Simulation summary

Q: What does r2SCAN ΔSCF on r2SCAN+rVV10 geometries give for an N atom (bonded to 2 C and Si, and to Zn of the surface; one of 2 alike) of intact adsorbed SiMe2(NMe2)2 on bare a-InGaZnO4 surface (surface coverage 0.86 nm⁻²) (remark: not checked against measurements; one small patch, and a learned potential made the glass)?
A: The N 1s XPS chemical shift vs. N bonded to 2 C and one Si in gas-phase BDMADMS is 2.15 eV, the ΔBE_initial(N 1s) vs. N bonded to 2 C and Si in SiMe2(NMe2)2(g) is 3.44 eV and the ΔE_final(N 1s) (screening part of the BE shift, vs N bonded to 2 C and Si in gas-phase SiMe2(NMe2)2) is -1.29 eV.

Q: What does HSE06-D3//r2SCAN+rVV10 give for HfF4 adsorbed on H-terminated Si(100)-(2×1) with one H per dimer atom (undissociated, 0.85 molecules/nm²) (remark: not checked against measurements)?
A: The binding energy to the surface (negative if bound) is -0.64 eV.

Q: What does PBEsol (partly with r2SCAN force constants) + T-matrix and Boltzmann transport give for iron incorporated on the indium sublattice in bixbyite In2O3 (S6-symmetric In site, charge +2, 3 unpaired electrons, no free-carrier scattering, 1e20 defects/cm³) (remark: the same calculation in r2SCAN missed its lab check on dopants that give free carriers; the defect's scattering is probably a little low; leaves out scattering by the defect's spin or reorientation; the change in the bonds probably reaches beyond the atoms calculated)?
A: The lattice thermal conductivity κ_L at 200 K is 18.1 W/(m·K), the lattice thermal conductivity κ_L at 400 K is 8.40 W/(m·K) and the lattice thermal conductivity κ_L at 600 K is 5.73 W/(m·K).

Q: What does HSE06 on r2SCAN geometries give for a Zn atom (neighbours O at 1.99, 2.00 and 2.02 Å; H at 1.57 Å; nearest metal In at 3.06 Å; 1.57 Å from the defect) at interstitial H (charge -1; as H on metal; nearest metals Zn at 1.6 Å, In at 2.1 Å, In at 2.9 Å, In at 3.0 Å and In at 3.1 Å) in amorphous phase of In-Ga-Zn-O with 4:2:3 cation stoichiometry (remark: such values missed their lab check; a learned potential made the glass; usually not the lowest form at this charge)?
A: The zinc-67 quadrupolar coupling C_Q is -25.5 MHz and the η_Q is 0.81.

Task: estimate the ωB97X-D3(BJ) result for gaseous SiCl3(SH)⁻ (doublet, anion of: trichloro(sulfanyl)silane).
Answer: shortest center-to-ligand Si-Cl distance 2.117 Å, longest Si(center)–Cl(ligand) distance 2.277 Å, R_Si–S 2.166 Å, θ_min(Cl–Si–Cl) 96 °, maximum Cl-Si-Cl angle 161 ° and smallest Cl–Si–S valence angle 92 °

Task: estimate the ωB97M-V//ωB97X-D3(BJ) result for the gas-phase ion-pair formation e⁻ + TiCpH2 → TiH2⁺ (rearranged) + Cp⁻ + e⁻ (remark: not checked against measurements; unsure, as CCSD(T) disagrees).
Answer: reaction threshold energy from thermochemistry at 0 K 9.16 eV

Q: What does scalar-relativistic ωB97M-V give for an isolated system of one neutral beryllium atom and one neutral copper atom (lowest state found, E(AB) − E(A) − E(B)) (remark: not checked against measurements)?
A: The interaction energy ΔE_int at 0.8 Å is 48.32 eV, the interaction energy ΔE_int at 0.9 Å is 29.39 eV, the interaction energy ΔE_int at 1 Å is 18.38 eV, the interaction energy ΔE_int at 1.1 Å is 11.67 eV, the interaction energy ΔE_int at 1.2 Å is 7.339 eV and the interaction energy ΔE_int at 1.3 Å is 4.420 eV.

Q: What does r2SCAN+rVV10 give for Mg-substituted m-phase HfO2 (P21/c) with a Mg cation fraction of 3.12% and a compensating O-vacancy fraction of 1.56% (0 GPa, Hf31MgO63 quasirandom supercell, single configuration) (remark: not checked against measurements)?
A: The minimum pseudocubic lattice parameter is 5.096 Å, the intermediate pseudocubic lattice parameter is 5.173 Å and the length of the longest pseudocubic cell edge is 5.263 Å.

Task: estimate the PBEsol result for the rhodium antimonide RhSb [Pnma] (relaxed using the r2SCAN functional, b the shortest axis and c the longest).
Answer: areal ballistic conductance for transport normal to the (001) plane 0.357 ×10¹⁵ S/m², areal ballistic conductance for transport normal to the (100) plane 0.313 ×10¹⁵ S/m², areal ballistic conductance for transport normal to the (010) plane 0.370 ×10¹⁵ S/m², areal ballistic conductance for transport normal to the (110) plane 0.367 ×10¹⁵ S/m², areal ballistic conductance for transport normal to the (101) plane 0.353 ×10¹⁵ S/m² and areal ballistic conductance for transport normal to the (011) plane 0.378 ×10¹⁵ S/m²

Task: estimate the LAK on r2SCAN geometries result for a Ga atom (bonded to 4 O; to 5 O without the defect; 3.05 Å from the defect) at an O vacancy (charge +2; the missing O was bonded to 2 In and 1 Zn; nearest metals In at 2.1 Å, In at 2.4 Å, Zn at 2.7 Å, Ga at 3.1 Å and Zn at 3.4 Å) in amorphous In-Ga-Zn oxide (In:Ga:Zn = 2:1:2) (remark: such values missed their lab check; a learned potential made the glass).
Answer: NQCC C_Q for Ga-71 13.2 MHz

Q: What does r2SCAN ΔSCF on r2SCAN+rVV10 geometries give for a C atom (bonded to 3 H and Si; C-Si 1.87 Å) of intact adsorbed SiMe3(NMe2) on Ru(0001), with a quarter layer of O in hcp hollows (2×2) (coverage 0.99 per nm²) (remark: not checked against measurements)?
A: The C 1s binding energy plus the adsorbate-free surface's work function, minus the 1s binding energy of C bonded to 3 H and one Si in gas-phase Me3SiNMe2 is -0.71 eV, the C 1s BE shift (initial-state only, adsorbate-free surface WF added, vs. C bound to 3 H and Si in TMSDMA gas) is 1.79 eV and the electronic relaxation component of the C 1s core-electron binding energy (CEBE) shift from C coordinated by 3 H and one Si in gas-phase N,N-dimethyltrimethylsilylamine, corrected by adding the adsorbate-free substrate's work function is -2.50 eV.

Q: What does HSE06 ΔSCF on r2SCAN geometries give for aluminum incorporated on the silicon sublattice in zircon-type ZrSiO4 (charge -1, atom: Si with 4 O at 1.62 to 1.63 Å, 3.6 Å from the defect) (remark: such values missed their lab check; the frozen core may make Si's shifts 10 to 20% too large)?
A: The Si 2p core-level binding energy shift from the defect-free crystal is -0.25 eV.

Q: What does LAK on r2SCAN geometries give for an H atom (neighbours Ga at 1.59 Å (which has 3 O), In at 2.17 Å (5 O); nearest O at 2.72 and 2.76 Å) at an O vacancy holding one H (charge +1; as H on metal; the missing O was bonded to 2 In, 1 Ga and 1 Zn; nearest metals Ga at 1.9 Å, In at 2.4 Å, In at 2.5 Å, Zn at 2.6 Å and In at 3.4 Å) in amorphous phase of In-Ga-Zn-O with 3:1:1 cation stoichiometry (remark: such values missed their lab check, which had only other elements; a learned potential made the glass)?
A: The quadrupolar coupling C_Q(²H) is 0.085 MHz and the η_Q is 0.05.

Task: estimate the r²SCAN result for Al on Si's site in beta-Si3N4 [P63/m] (in its lowest form at each charge) (remark: the supercell may bias an open shell's anisotropy; not checked against measurements).
Answer: P_min (q = 0), lowest principal value of the elastic dipole tensor P_ij (P > 0 for expansion) 5.5 eV, intermediate principal elastic dipole component, charge 0 (sign convention: positive = expansive) 7.1 eV and largest principal value of the elastic dipole tensor in charge state 0 (positive for lattice expansion) 9.9 eV

Q: What does r²SCAN give for a Ga atom (bonded to 5 O at 1.82 to 2.06 Å) in amorphous In-Ga oxide (In:Ga = 3:1) (defect-free, quenched sample 2) (remark: such values missed their lab check; a learned potential made the glass)?
A: The NQCC C_Q for Ga-71 is -17.5 MHz and the η_Q is 0.50.

Task: estimate the PBEsol at r2SCAN's lattice result for interstitial H in zinc-blende InP [F-43m] (charge +1, C3v symmetry) (remark: further local modes may be missing).
Answer: defect bond length d_H-P from a single-k-point calculation in the 64-site supercell 1.439 Å